When Cr3Ni5 in Cmmm is calculated with GGA-PBEsol (remark: doubtful), the density of states N(E) averaged over approximately E_F ± 0.2 eV is 1.387 states/eV per atom, the spin polarisation of the electronic states near the Fermi level is 35.24 %, the maximum local spin moment is 1.636 μ_B, the MAE (positive for easy axis) is 0.003 meV atom⁻¹, the magnetocrystalline anisotropy energy per unit volume (positive values favor an easy axis) is 0.043 MJ/m³ and the orbital magnetic moment of the most magnetic element is -0.009 μ_B.

When ordered In0.5Ga0.5As in Pmm2 is calculated with HSE06 hybrid DFT, the density of states N(E) averaged over approximately E_F ± 0.2 eV is 0.290 states/eV per atom.

When C12H6Te6 in C2/c is calculated with PBEsol+D3(BJ), the calculated E_g (direct) is 0.972 eV.

When Ag7Ge in Fm-3m is calculated with OFR2, the enthalpy of formation is 0.1 eV/atom.

When La2Au3Al4Ge in P-4m2 is calculated with HSE06 hybrid DFT, the density of states N(E) averaged over approximately E_F ± 0.2 eV is 0.309 states/eV per atom.

When BaOsFeO6 in P-31m is calculated with GGA-PBEsol (remark: doubtful), the net magnetic moment μ is 0.3 Bohr magnetons per atom.

When Ag2Al in C2/c is calculated with r2SCAN meta-GGA, the enthalpy of formation is 0.0 eV/atom.

We ran GGA-PBEsol on Fe2CoPd9 in P4/mmm and found that its density is 11.24 g/cc, its average nearest-neighbour interatomic distance is 2.695 Å, its lattice parameter along the a axis is 3.814 Å, its c is 11.46 Å and its average of the 12 shortest interatomic distances from the Fe site is 2.700 Å.